(010) HT-TiPtGe surface in Pnma, No. 62, 5.8 Å film by LDA (remark: doubtful: it includes the strain energy of another functional's geometry) → surface energy 2.29 J m⁻²
tetragonal NpOSe in P4/nmm, No. 129, Sb substitutional on Se (Sb_Se), 1 in 8 by r2SCAN (remark: doubtful) → electronic DOS in a window of about ±0.4 eV centered on the Fermi energy 0.528 states/eV per atom, spin polarization near EF 69.98 %
tetragonal Ba2AuTe2F2 in P-4m2, No. 115, Br substitutional on Te (Br_Te), 1 in 8 by HSE06 (remark: doubtful: it includes the strain energy of another functional's geometry) → substitution energy -1.95 eV
cubic TiNiZnIn in F-43m, No. 216 by r2SCAN → electronic DOS in a window of about ±0.4 eV centered on the Fermi energy 0.490 states/eV per atom
triclinic NiPtCu12 in P-1, No. 2 by MACE-MPA-0 (machine-learned potential) → K0 143 GPa
monoclinic MnCo2InN in P2/m, No. 10 by PBEsol (remark: not the ground state) → electronic DOS in a window of about ±0.4 eV centered on the Fermi energy 1.001 states/eV per atom, spin polarization near EF -23.14 %, largest atomic spin magnetic moment 2.001 Bohr magnetons
InAg8Te6 in P1, close pair by PBEsol → shortest In–In distance 3.735 Å
(11-20) rhombohedral Mo2CoNiSi2 surface in R3m, No. 160, 5.8 Å film by r2SCAN → work function 4.59 eV
monoclinic Ca3Pt2Ga9 in C2/m, No. 12, neutral Ca on the Pt site (Ca_Pt), 28-atom cell, from the pure elements by PET-MAD-S 1.6 (machine-learned potential) → defect formation enthalpy ΔHf 1.81 eV
tetragonal La8Sb5Te in I-4, No. 82, Pb substitutional on Sb (Pb_Sb) (site 2 of 2), 1 in 10 by r2SCAN → lattice parameter a 9.720 Å, unit cell dimension c 9.750 Å, mean distance between the dopant and its 8 nearest neighbours 3.393 Å, ΔV/V (per-atom volumes) 0.543 %
ZrTi2WC4 in C2/m by r2SCAN → volume 10.8 A^3/atom
ScZrIrAg in F-43m, neutral Ir vacancy, 32-atom cell, from the pure elements by mBEEF (remark: doubtful: the cell isn't fully relaxed) → defect formation enthalpy ΔHf 2.91 eV
rhombohedral CuHfNS in R-3m, No. 166 by PET-OMat-S (machine-learned potential) (remark: without LO-TO splitting) → highest Γ-point phonon frequency 578 cm-1
(110) chalcopyrite BeGeN2 surface, 5.9 Å film by r2SCAN+SOC (remark: doubtful: it includes the strain energy of another functional's geometry) → surface energy 2.28 J m⁻²
trigonal MnCr2O8 in P-3, No. 147 by r2SCAN (remark: doubtful) → electron band mass 2.80 m_e
hexagonal LiBaP in P-6m2, No. 187, Sr substitutional on Ba (Sr_Ba), 1 in 8 by SevenNet-0 (machine-learned potential) → substitution energy 0.07 eV